Simulation summary

| crystal | space group | system | theory | bulk modulus K [GPa] |
|---|---|---|---|---|
| orthorhombic Cr-Fe compound Cr$_5$Fe | Cmmm | - | MEAM (force field) | 192 |
| ZnHg4S2Se3 | I-4m2 | - | SevenNet-l3i5 (machine-learned potential) | 48 |
| orthorhombic MgSc$_3$C (magnesium scandium carbide) | Cmmm | - | MACE-MPA-0 (machine-learned potential) | 73 |
| cubic Ta-Co compound Ta$_7$Co | Im-3m | - | HSE12s | 204 |
| AgH4C2N3Se2 | P21/c | - | SevenNet-0+D3(BJ) (machine-learned potential) | 18 |
| monoclinic InGaCl$_6$ (indium gallium chloride) | C2 | constrained to the InAlCl$_6$ lattice | PET-OMat-S+D3(BJ) (machine-learned potential) | 19 |
| Sc2MnGa | P4/mmm | - | MACE-MPA-0 (machine-learned potential) | 55 |
| orthorhombic HIrS$_2$ | Pmn2$_1$ | - | rev-vdW-DF2 | 48 |
| SrY2Se4 | P2/m | - | HSE06 hybrid DFT | 42 |
| cubic Cr$_4$N (chromium nitride) | Pm-3m | - | DFT (PBEsol) | 297 |
| tetragonal Hf-Pt compound HfPt$_8$ | I4/mmm | - | MACE-MPA-0 (machine-learned potential) | 241 |
| hexagonal Y-Ag-Pb compound YAgPb | P6$_3$/mmc | - | DFT (PBEsol) | 71 |
| tetragonal Al$_3$PAs$_2$ | I-4m2 | - | GFN1-xTB (tight binding) | 68 |
| TlIrS2 | P63/mmc | - | r2SCAN meta-GGA | 77 |
| tetragonal FeAlGe (iron aluminum germanide) | P4$_2$/mmc | - | vdW-DF3-opt1 | 144 |
| tetragonal Hf$_4$TaN$_4$ (hafnium tantalum nitride) | I4/m | - | PET-MAD-S 1.6 (machine-learned potential) | 227 |
| tetragonal Cu-Rh compound Cu$_4$Rh | I4/m | - | SevenNet-l3i5 (machine-learned potential) | 169 |
| trigonal Ba-Ni-Ag compound Ba$_6$NiAg | P-31c | - | PET-OMat-S (machine-learned potential) | 11 |
| HfVS2Se2 | P-3m1 | - | rVV10 | 39 |
| cubic NiH$_3$ (nickel hydride) | Pm-3m | - | r2SCAN meta-GGA | 195 |
| ScTiTaO6 | P-31c | - | DFT (PBEsol) | 183 |
| tetragonal Rb$_2$Sc$_2$Bi$_2$S (rubidium scandium bismuth sulfide) | I4/mmm | - | PET-OMat-S (machine-learned potential) | 23 |
| tetragonal HgZn$_4$SSe$_4$ | I-4m2 | - | Stillinger-Weber (force field) | 66 |
| tetragonal CaPtN (calcium platinum nitride) | P4$_2$/mmc | - | SevenNet-l3i5 (machine-learned potential) | 94 |